* underdense amorphous InGaZnO$_4$ of density 5.53 g/cm³, In atom (with a share of the trapped electrons; neighbours O at 2.15, 2.17, 2.18 and 2.52 Å; nearest metal In at 2.77 Å; 2.07 Å from the defect) at an O vacancy holding one H (charge -1; as H on metal; the missing O was bonded to 2 In and 1 Ga; nearest metals In at 1.4 Å, In at 2.1 Å, Ga at 2.7 Å, Ga at 3.2 Å and Zn at 3.2 Å): r²SCAN (remark: such values missed their lab check, which had only other elements; a learned potential made the glass; it may ionize in a larger cell; metals trap two of the electrons, and in HSE06 such forms are almost never as stable as charge +1) ¹¹⁵In NMR quadrupolar coupling parameter C_Q -316 MHz, quadrupolar asymmetry parameter η$_Q$ 0.48